DFT results

PbSnSSe(11-20) slab in R3m, 8.4 Å thick film by PBEsol => surface energy γ 0.30 J m-2
Ti2CSn MAX phase in P63/mmc, Ta substituting for Ti, 25% Ta by AM05 => density of electronic states g(E) within roughly 0.4 eV on either side of the Fermi level 0.484 states/eV per atom
ZrHfO4(010) slab in P2_1/m, 6.9 Å thick film by PBEsol => surface energy γ 1.39 J m-2
W3MoS3Se5 in P3m1, point defect Cl_Se (site 4 of 5), 1 out of 15 by PBE+D3(BJ) => computed energy of the lowest unoccupied state relative to the highest occupied state 0.000 eV
HfMoN2 in P-6m2, point defect V_Hf (q = 0), 32-atom supercell, referenced to the pure elements by RPBE (remark: doubtful: it includes the strain energy of another functional's geometry) => E_f 2.51 eV
pyrite-type NiS2(001) slab in Pa-3, 8.3 Å thick film by PBEsol => surface energy γ 0.36 J m-2
InAlN2 in P3m1, point defect V_N (q = 0) (next to 3 Al and 1 In), 36-site supercell by PBEsol => average outward movement of the atoms coordinating the defect site 0.088 Å, max. displacement of host atoms 0.327 Å
awaruite (FeNi3), (111) face, 8.1 Å thick film by PBEsol => net magnetization 1.18 Bohr magnetons per atom
AgPd2AuSn2 in P-3m1, (10-10) surface, 4.0 Å film by r2SCAN => density of electronic states g(E) within roughly 0.2 eV on either side of the Fermi level 0.442 states/eV per atom
Sc3AlN4 in P4/mmm, point defect O_i (q = 0), 32-site supercell by PBEsol => max. displacement of host atoms 0.685 Å
rock-salt GaN in Fm-3m, (001) surface, 6.3 Å film by r2SCAN => ionization potential 4.72 eV [observed: GaN (P63mc): ionisation energy = 7.5 eV (p-type; sum of electron affinity and band gap)]
CdTe(110) slab, 9.2 Å thick film by PBEsol => mean NN distance 2.769 Å, slab thickness d between the centres of the outermost atoms 7.390 Å, closest atom–atom distance 2.763 Å